Simulation summary

Si in Fd-3m, interstitial Au at the coherent twin boundary on (111), charge +1, relative to its lowest site in the bulk by r²SCAN (VASP) (remark: not checked against measurements) -> relative energy of the site adjacent to 6 silicon atoms at a distance of 4.7 Å from the middle of the fault 0.019 eV, relative energy of the site adjacent to 6 silicon atoms at a distance of 7.9 Å from the middle of the fault 0.027 eV, relative energy of the site adjacent to 4 silicon atoms at a distance of 9.1 Å from the middle of the fault 0.174 eV
SiC in P63mc, Se on Si's site at the stacking fault (4,1) on (0001), 4H polytype, Zhdanov numbers counted towards the Si face, charge 0, relative to its cubic site in the bulk by r²SCAN (VASP) (remark: not checked against measurements; a lower structure may be missing) -> site energy ΔE in a cubic stacking environment, 0.3 Å from the centre of the planar defect towards the cation-terminated face 0.073 eV, site energy at 2.2 Å from the fault center toward the anion face (cubic stacking) 0.104 eV, site energy at 2.8 Å from the fault center toward the cation face (hexagonal stacking) 0.153 eV, site energy at 4.7 Å from the fault center toward the anion face (cubic stacking) -0.007 eV, site energy at 10.4 Å from the fault center toward the cation face (hexagonal stacking) 0.279 eV